We ran GGA-PBEsol on Lu2CuS4 (I4/mmm, No. 139) and found that its volume is 18.8 Å³/atom. We ran PET-OMAD-S (machine-learned potential) on Nb3CN2 (Pmmn, No. 59) ((001) in-plane biaxial strain of -1%) and found that its volume is 10.6 Å³/atom. When ordered Al0.5Ga0.5As (Ima2, No. 46) is calculated with PET-OMat-S (machine-learned potential), the volume is 23.7 Å³/atom. We ran PET-MAD-S 1.6 (machine-learned potential) on InAlO3 (R32, No. 155) ((0001) in-plane biaxial strain of -4.5%) and found that its volume is 10.0 Å³/atom.